DFT results

With r2SCAN, we obtain for K3HF2 (Immm) a mean atomic volume of 20 Å3/atom. Calculations on NbWSSe3 (P3m1) (at 8 GPa) with r2SCAN+D3(BJ) yield a lattice constant a of 3.259 Å, a lattice constant c of 11.98 Å, a mass per unit volume of 8.217 g/cm^3, an average nearest-neighbor distance of 2.491 Å, a shortest S–neighbor distance in the first coordination shell of 2.403 Å and a first-shell S bond distance (max.) of 2.403 Å. Calculations on SnInF5 (Immm) (ε_biax = -1.5% in the (001) plane) with r2SCAN yield a first-shell F bond distance (max.) of 2.030 Å and an out-of-plane strain normal to (001) of 0.372 %. Calculations on Ca2RuN2 (I4/mmm) with r2SCAN+rVV10 yield a mean atomic volume of 16 Å3/atom. Calculations on Fe2MnRu6Nb3 (Immm) with HSE06 yield a calculated bandgap of 0.0 eV. Calculations on Sn3HfS4Se4 (P3m1) with LDA (remark: doubtful: it includes the strain energy of another functional's geometry) yield an enthalpy of formation of -0.7 eV/atom. With HSE06, we obtain for KIF2 (P63/mmc) (ε_biax = -1.5% in the (10-10) plane) a calculated minimum direct band gap of 3.047 eV, a strain energy of 1.126 meV/atom and an average of the two in-plane principal stresses (tension taken as positive) of -0.456 GPa. Calculations on TaNbBi2 (Pmm2) (-1% biaxial strain in the (010) plane) with r2SCAN yield a lowest ω_opt(Γ) (< 0 if imaginary) of 39.16 cm-1. Calculations on BClBrI (P21/m) (at 1 GPa) with rVV10 yield a calculated minimum direct band gap of 2.998 eV. Calculations on Zr2N (I41/amd) with mBEEF yield a DOS within ~0.2 eV of EF of 0.401 states/eV per atom. Calculations on CuNaC2 (P4/mmm) (-1% uniaxial deformation along [100]) with DD-r2SCANH yield a calculated bandgap of 2.5 eV. With r2SCAN, we obtain for AuBiTe2 (R-3m) (on the lattice of InBiTe2) a calculated bandgap of 0.0 eV. Calculations on AuBaBSe3 (C2/m) (pressurized to 6 GPa) with DD-RSH-CAM yield a calculated bandgap of 1.3 eV. Calculations on InZn3LaCa (P3m1) (constrained to the BaLaZn3In lattice) with r2SCAN yield a DOS within ~0.2 eV of EF of 0.694 states/eV per atom. Calculations on In2CuAgAu2 (P-4m2) with r2SCAN+rVV10 yield a DOS within ~0.2 eV of EF of 0.355 states/eV per atom. With SCAN0, we obtain for Ga4SrO7 (C2/c) (+0.75% uniaxial deformation along [010]) a calculated minimum direct band gap of 5.333 eV.